First-principles data

Calculations on the (100) face of Ti₂RuB₂ (P4/mbm, no. 127) (5.8 Å film) with HISS yield a workfunction of 3.78 eV. Calculations on a 2D form of VPt₂SSe₅ (Cm, no. 8) (2 layers) with rVV10 (remark: doubtful) yield an electron affinity of 5.18 eV. With HSE06, we obtain for the (10-11) face of Na₂ThAs₂ (P-3m1, no. 164) (10.3 Å film) an electron affinity of 4.23 eV. With GW (G₀W₀@r²SCAN), we obtain for the neutral Se self-interstitial (Seᵢ) in AgInSe₂O₈ (C2/m, no. 12) (36-atom cell) a calculated widest gap in the density of states around E_F of 3.524 eV and a calculated E_LUMO − E_HOMO of 3.524 eV. Calculations on InGaSe2 (P4/mmm) with optB88-vdW (remark: doubtful) yield a mixing energy relative to InSe and GaSe in the Fm-3m structure of 10.05 meV/atom. With rVV10, we obtain for a 2D form of Hf₂SSe₃ (P2/m, no. 10) (2 layers) a hole eff. mass (directional harmonic avg.) of 0.196 m0. Calculations on Bi substituting for Sb in Sc2AsSb (P63/mmc) (1 in 8) with HSE06 (remark: doubtful: it includes the strain energy of another functional's geometry) yield a ΔE_sub of 0.58 eV. Experiment gives bulk AlN (2H, P63mc) a band gap of 6.2 eV (direct). Calculations on the (110) face of aluminum nitride (AlN) (P4₂/mnm, no. 136) (16.8 Å film) with HSE06 yield a calculated bandgap energy of 3.64 eV.